Calculated properties

| Compound | Symmetry | Case | Method | Softest optical mode frequency at q = 0 (negative if unstable) [cm^-1] | Average high-frequency dielectric constant | Directionally averaged long-wavelength refractive index |
|---|---|---|---|---|---|---|
| CsKAg₂O₄ | C2 | -1% isotropic strain within the (001) plane | DFT (r2SCAN) | 55.95 | 3.716 | 1.928 |